Computed values

When zincblende ZnSe (-2% equibiaxial strain in (110)) is calculated with r2SCAN, the calculated lowest direct bandgap is 1.870 eV. When unstrained ZnSe (zincblende, F-43m) is measured, the band gap is 2.7 eV (298 K).